DFT results

SiH$_{4}$ on a Si(100)-(2×1) slab whose dimer atoms each carry one Cl, molecular adsorbate, areal density 0.85 nm⁻² by r²SCAN+rVV10 (remark: not checked against measurements) -> ΔE$_{ads}$ (negative means binding) -0.13 eV
CoCp(CO)2 adsorbed on hydroxylated monoclinic HfO2(-111), with 2.3 terminal OH, 2.3 bridging OH and 2.3 H2O per nm², molecular adsorbate, areal density 0.76 nm⁻² by ωB97M-V//r²SCAN+rVV10 (remark: not checked against measurements) -> ΔE$_{ads}$ (negative means binding) -0.82 eV
Al(acac)3 adsorbed on hydroxylated α-Al2O3(0001), with 15.3 bridging OH per nm², coverage 0.73 per nm², intact by HSE06-D3//r²SCAN+rVV10 (remark: not checked against measurements) -> ΔE$_{ads}$ (negative means binding) -1.14 eV
SiH2(NEt2)2 adsorbed on bare Ru(0001), molecular adsorbate, areal density 0.63 nm⁻² by r²SCAN+rVV10 (remark: this method missed its lab check; at best metastable, as a reacted form is lower in r2SCAN+rVV10) -> ΔE$_{ads}$ (negative means binding) -1.58 eV